Simulation summary

crystal & symmetry & method & result \\
\hline
Y$_{4}$O(NO$_{3}$)(OH)$_{9}$ & P2$_{1}$ & r2SCAN+SOC & SOC-induced valence-band spin splitting 0.00 meV; CB spin splitting 0.00 meV \\
C32H26N2O2S4 & P-1 & r2SCAN+SOC & SOC-induced valence-band spin splitting 0.00 meV; linear-in-k valence-band spin-splitting parameter 0.00 eV Å; CB spin splitting 0.00 meV; spin-splitting coefficient α for conduction electrons 0.00 eV Å \\